Computed values

Calculations on the sublimation 1/2 Zr2(C7H17N2O)2(OEt)6(s) → ZrC13H32N2O4(g) (C7H17N2O has SMILES CN(C)CC([O-])CN(C)C) (hypothetical molecular solid isotypic with the titanium analogue, ordered approximant of a disordered crystal, P-1, Z(primitive) = 2) with PBE0-D4//rev-vdW-DF2 (remark: the same calculation in rev-vdW-DF2 missed its lab check on differences between like compounds) yield a static-lattice sublimation energy of 145.4 kJ/mol and a sublimation enthalpy at 298 K from the static energy with a −2RT correction of 140.4 kJ/mol.
Calculations on a surface Ga atom (bonded to 3 O, and to O of the adsorbate; 0.2 Å below the adsorbate-free surface's top heavy atom) beside intact adsorbed MeOH on bare β-Ga2O3(010) (coverage 0.73 per nm²) with r2SCAN ΔSCF on r2SCAN+rVV10 geometries (remark: its lab check passed, but had no case like this; the surface is metastable, as it has a lower form; its calibration, in a metal, may not carry over) yield a BE(Ga 2p3/2) relative to E_vac of the surface prior to adsorption (single-line experimental calibration) of 1122.95 eV.